a-GaZnO (Ga:Zn = 1:5), Zn atom (bonded to 4 O at 1.94 to 2.03 Å), defect-free, quenched sample 4
functional: r²SCAN with semicore states
remark: such values missed their lab check; a learned potential made the glass
quadrupole coupling C_Q of ⁶⁷Zn: 19.6 MHz